r2SCAN+U predicts that CrSnMoO6 (space group P42nm) (absolute temperature 600 K) has a cutoff frequency for 50% of the phonon heat transport of 83 1/cm and a cutoff frequency for 90% of the phonon heat transport of 225 1/cm.

r2SCAN gives La3In2Ga3O12 (space group Ia-3d) a highest phonon frequency ω_max of 684 1/cm, a centroid of the phonon DOS of 327 1/cm, a Debye characteristic temperature from the first moment of the phonon spectrum of 627 K, a widest phononic band gap of 10 1/cm, an E_ZPE of 60.8 meV per atom and a specific isochoric heat capacity cv at T = 298 K of 0.378 J/(g K).